[r²SCAN] KZn2BO3Cl2 (R32) (remark: signs depend on the cell's orientation): r11 (ionic) = -0.09 pm/V, r41 (ionic) = 0.14 pm/V
[r²SCAN + SOC] SnHf3O8 (P2), electrons: highest power factor normalised by the relaxation time at 300 K = 4.6 ×10¹⁰ W/(m K² s), highest power factor normalised by the relaxation time at 600 K = 14 ×10¹⁰ W/(m K² s), highest power factor normalised by the relaxation time at 900 K = 25 ×10¹⁰ W/(m K² s)
[r²SCAN+rVV10] RbLiCl2 (Cmcm) (remark: without LO-TO splitting): ω_max(Γ) = 392 cm^-1
[r²SCAN] CsH2AsO4 (Fdd2): stiffness matrix element C44 = 6.7 GPa, stiffness matrix element C55 = 7.0 GPa, stiffness matrix element C66 = 29.9 GPa
[r²SCAN] LaGe (Cmcm) (remark: without LO-TO splitting): ω_max(Γ) = 181 cm^-1
[r²SCAN] GaTi3C2 MAX phase: total e–ph coupling constant = 0.23, proportion of the total e-ph coupling strength λ carried by the three lowest-lying branches = 28 %, superconducting transition temperature = 0.00 K, Tc^aniso = 0.00 K, γ (with electron-phonon mass enhancement) = 4.8 mJ/(K² mol of formula units), total density of states at EF (spin up + spin down) = 0.28 per eV per atom
[r²SCAN + SOC] BiGeF7 (P21), electrons: thermoelectric power (TEP) at 900 K with doping of 1e+18 per cubic centimetre = -716 μV K⁻¹, thermoelectric power (TEP) at 900 K with doping of 1e+19 per cubic centimetre = -518 μV K⁻¹, thermoelectric power (TEP) at 900 K with doping of 1e+20 per cubic centimetre = -324 μV K⁻¹, thermoelectric power (TEP) at 900 K with doping of 1e+21 per cubic centimetre = -152 μV K⁻¹
[r²SCAN+U] CoSb2O4 (P42/m), temp. 600 K: frequency at which the normalised accumulated lattice thermal conductivity reaches 50% = 44 cm^-1, frequency at which the normalised accumulated lattice thermal conductivity reaches 90% = 276 cm^-1
[r²SCAN + SOC] SmSF (P4/nmm), electrons: thermoelectric power (TEP) at 900 K with doping of 1e+18 per cubic centimetre = -531 μV K⁻¹, thermoelectric power (TEP) at 900 K with doping of 1e+19 per cubic centimetre = -334 μV K⁻¹, thermoelectric power (TEP) at 900 K with doping of 1e+20 per cubic centimetre = -152 μV K⁻¹
[r²SCAN] SnMgTeO6 (P321), temp. 300 K: κph ∥ a = 8.8 W m-1 K-1, b-axis lattice thermal conductivity = 8.8 W m-1 K-1, c-axis phonon thermal conductivity kph = 7.8 W m-1 K-1
[r²SCAN+rVV10] Mn3Sb4N4H10O2S8 (P-1): root-mean-square displacement of manganese atoms along a at 298 K = 0.144 angstrom, rms displacement u_rms of Mn along [010] at T = 298 K = 0.108 angstrom, Mn c-axis RMS displacement at 298 K = 0.126 angstrom, root-mean-square displacement of antimony atoms along a at 298 K = 0.123 angstrom, rms displacement u_rms of Sb along [010] at T = 298 K = 0.120 angstrom, Sb c-axis RMS displacement at 298 K = 0.123 angstrom
[r²SCAN + SOC] ScK3Si2O7 (P63/mmc), holes: highest power factor normalised by the relaxation time at 300 K = 7.6 ×10¹⁰ W/(m K² s), highest power factor normalised by the relaxation time at 600 K = 15 ×10¹⁰ W/(m K² s), highest power factor normalised by the relaxation time at 900 K = 26 ×10¹⁰ W/(m K² s)
[r²SCAN] ErIr3B2 (P6/mmm): superconducting Tc at mu* = 0.10 in the absence of 4f moments = 8.0 K, superconducting Tc at mu* = 0.16 in the absence of 4f moments = 5.6 K
[PBEsol+U] perovskite TiLaO3 (Pnma): highest polar LO phonon frequency = 656 cm^-1
[r²SCAN+rVV10 and r²SCAN] InCuGeSe4 (I-4): stiffness matrix element C11 = 58.5 GPa, stiffness matrix element C12 = 23.4 GPa, stiffness matrix element C13 = 35.8 GPa, stiffness matrix element C33 = 57.6 GPa, stiffness matrix element C44 = 31.6 GPa, stiffness matrix element C66 = 22.6 GPa
[r²SCAN + SOC] Ba2GeO4 (P21/c), electrons: thermoelectric power (TEP) at 600 K with doping of 1e+18 per cubic centimetre = -470 μV K⁻¹, thermoelectric power (TEP) at 600 K with doping of 1e+19 per cubic centimetre = -276 μV K⁻¹, thermoelectric power (TEP) at 600 K with doping of 1e+20 per cubic centimetre = -109 μV K⁻¹
[r²SCAN + SOC] zircon VScO4, electrons: thermoelectric power (TEP) at 900 K with doping of 1e+18 per cubic centimetre = -655 μV K⁻¹, thermoelectric power (TEP) at 900 K with doping of 1e+19 per cubic centimetre = -457 μV K⁻¹, thermoelectric power (TEP) at 900 K with doping of 1e+20 per cubic centimetre = -263 μV K⁻¹, thermoelectric power (TEP) at 900 K with doping of 1e+21 per cubic centimetre = -99 μV K⁻¹
[r²SCAN] MgTa2O6 (Pmn21), at 300 K: κph ∥ a = 6.7 W m-1 K-1, b-axis lattice thermal conductivity = 4.6 W m-1 K-1, c-axis phonon thermal conductivity kph = 4.5 W m-1 K-1
[r²SCAN] SiO2 (C222): phonon free energy Fph(50 K) = 105 meV/atom, phonon free energy Fph(100 K) = 103 meV/atom, phonon free energy Fph(200 K) = 96 meV/atom, phonon free energy Fph(298 K) = 84 meV/atom, phonon free energy Fph(600 K) = 16 meV/atom, phonon free energy Fph(1000 K) = -122 meV/atom
[r²SCAN] Ca2PtRhO6 (C2/m), at 300 K: κph ∥ a = 11 W m-1 K-1, b-axis lattice thermal conductivity = 34 W m-1 K-1, c-axis phonon thermal conductivity kph = 15 W m-1 K-1
[r²SCAN] Pb3Se2O6I2 (C2/c): highest polar LO phonon frequency = 825 cm^-1
[r²SCAN+U] NiSnB2O6 (R-3), temp. 300 K: κph ∥ a = 18 W m-1 K-1, b-axis lattice thermal conductivity = 18 W m-1 K-1, c-axis phonon thermal conductivity kph = 15 W m-1 K-1
[r²SCAN] Ca2YRuO6 (P21/c) (remark: without LO-TO splitting): ω_max(Γ) = 738 cm^-1
[r²SCAN+rVV10 and r²SCAN] In2S5 (Cc): stiffness matrix element C11 = 62.1 GPa, stiffness matrix element C12 = 15.2 GPa, stiffness matrix element C13 = 23.9 GPa, stiffness matrix element C22 = 43.8 GPa, stiffness matrix element C23 = 25.5 GPa, stiffness matrix element C33 = 42.9 GPa
[HSE06 + SOC] stannite ZnCu2GeS4 (I-42m), electrons: thermoelectric power (TEP) at 900 K with doping of 1e+18 per cubic centimetre = -522 μV K⁻¹, thermoelectric power (TEP) at 900 K with doping of 1e+19 per cubic centimetre = -333 μV K⁻¹, thermoelectric power (TEP) at 900 K with doping of 1e+20 per cubic centimetre = -184 μV K⁻¹, thermoelectric power (TEP) at 900 K with doping of 1e+21 per cubic centimetre = -80 μV K⁻¹
[r²SCAN + SOC] CrLiRbO4 (P31c), holes: thermoelectric power (TEP) at 300 K with doping of 1e+18 per cubic centimetre = 754 μV K⁻¹, thermoelectric power (TEP) at 300 K with doping of 1e+19 per cubic centimetre = 556 μV K⁻¹, thermoelectric power (TEP) at 300 K with doping of 1e+20 per cubic centimetre = 360 μV K⁻¹, thermoelectric power (TEP) at 300 K with doping of 1e+21 per cubic centimetre = 179 μV K⁻¹
[r²SCAN+U] mullite-type Mn2LaO5: energy above hull (E_hull) = 0.0 meV/atom, calculated density = 5.67 g/cm³
[HSE06 + SOC] GaZnCuSe3 (Cm), electrons: peak τ-scaled power factor σS²/τ at 600 K under the constraint abs(S) ≥ 100 μV K⁻¹ = 3.8 ×10¹⁰ W/(m K² s), peak τ-scaled power factor σS²/τ at 900 K under the constraint abs(S) ≥ 100 μV K⁻¹ = 10 ×10¹⁰ W/(m K² s)
[r²SCAN + SOC] LaAlGe (I41md), holes (remark: The undoped crystal's own electrons and holes change the coefficient by 10 μV/K or more up to 10²⁰ per cm³ at 300 K, up to 10²¹ at 600 K and up to 10²¹ at 900 K, and the second set's often at heavier doping and lower temperature too. Those values, of which some even have their sign reversed, hang on the overlap, and on giving electrons and holes the same relaxation time. r2SCAN can close a real gap. HSE06 gives these bands no gap): thermoelectric power (TEP) at 900 K with doping of 1e+18 per cubic centimetre = -2 μV K⁻¹, thermoelectric power (TEP) at 900 K with doping of 1e+19 per cubic centimetre = -1 μV K⁻¹, thermoelectric power (TEP) at 900 K with doping of 1e+20 per cubic centimetre = 9 μV K⁻¹, thermoelectric power (TEP) at 900 K with doping of 1e+21 per cubic centimetre = 60 μV K⁻¹
[r²SCAN] TiCa2O4 (Fddd), temp. 600 K: phonon thermal conductivity = 2.9 W m-1 K-1, phonon thermal conductivity of the isotopically pure crystal = 2.9 W m-1 K-1, polycrystalline lattice thermal conductivity (100 nm grain size) = 2.5 W m-1 K-1, lattice contribution to the thermal diffusivity = 1.1 mm²/s, heat capacity at constant volume (Cv) = 2.68 MJ/(m³ K), heat-capacity-weighted anharmonic linewidth-to-frequency ratio in percent = 6.0
[r²SCAN] Cd4OF6 (P42/nmc): first moment of the normalized cadmium partial phonon density of states = 133 cm^-1, first moment of the normalized oxygen partial phonon density of states = 425 cm^-1, first moment of the normalized fluorine partial phonon density of states = 260 cm^-1
[HSE06 + SOC] Fe3Mg4Ca4H22 (P-43m), electrons: highest power factor normalised by the relaxation time at 300 K = 12 ×10¹⁰ W/(m K² s), highest power factor normalised by the relaxation time at 600 K = 38 ×10¹⁰ W/(m K² s), highest power factor normalised by the relaxation time at 900 K = 63 ×10¹⁰ W/(m K² s)